Simulation summary

PBEsol predicts that iron monoantimonide (space group Cmcm, #63) (-0.8% biaxial strain in the (001) plane) has a distance from Fe to its farthest first-shell neighbor of 2.586 Å and a relative change in the (001) interplanar spacing of 0.606 %. revPBE gives AlF3 (space group R-3c) (on the lattice of RhF3) an average electron effective mass of 0.54 mₑ. PBEsol gives HgMnTe₂ (space group P-4m2, #115) (remark: not the ground state) a cell volume per atom of 32.3 A^3/atom. mBJ gives Pb2ZrSnO6 (space group R3m) an average electron effective mass of 0.39 mₑ. Experiment gives unstrained SnPt (B8_1, P63/mmc) a band gap of 0 eV (a metal, no gap). PBEsol predicts that niggliite (SnPt) (-2% uniaxial strain along [1-100]) has a theoretical band gap of 0.00 eV. vdW-DF-cx gives Ni2GeSi (space group Pmn21) (+1.5% uniaxial strain along [001]) a N(E) within ~0.2 eV of EF of 0.308 states/eV per atom. r2SCAN gives NbTaLa₂O₈ (space group C2, #5) (-2.25% biaxial strain in the (100) plane) a theoretical band gap of 4.21 eV. PET-OMat-S (machine-learned potential) predicts that Mo₂NbTa (space group Pmmm, #47) has a shear modulus (VRH average) of 59.03 GPa, an E_Hill of 162.3 GPa, an isotropic Poisson ratio (VRH) of 0.375, a polycrystalline longitudinal elastic wave velocity vl of 5.079 km/s, a vt (polycrystal) of 2.272 km/s and a θD^el of 297.3 K.